Crystal & System & Functional & Remark & Quadrupole coupling C_Q of ¹¹⁵In [MHz] \\
\hline
amorphous InGaZnO_x (In/Ga/Zn molar ratio 5/1/3) & In atom (bonded to 5 O and 1 H; to 5 O without the defect; 1.91 Å from the defect) at interstitial H (charge -1; as H on metal; nearest metals In at 1.9 Å, In at 1.9 Å, In at 2.5 Å, In at 2.8 Å and Zn at 3.3 Å) & LAK on r²SCAN geometries & such values missed their lab check, which had only other elements; a learned potential made the glass; usually not the lowest form at this charge & 170 \\